formula & symmetry & theory & remark & ΔEf [eV atom⁻¹] \\
\hline
La2RhCuC & P4/mmm & hybrid DFT (HSE06) & - & -0.39 \\
Cr2InB2 & Cmmm & r2SCAN+rVV10 & doubtful: it includes the strain energy of another functional's geometry & -0.07 \\
Ca2PtGaO6 & R-3 & DFT (r2SCAN) & - & -2.03 \\
Ga6P2As3Sb & P-4m2 & DFT-PBEsol & - & -0.29 \\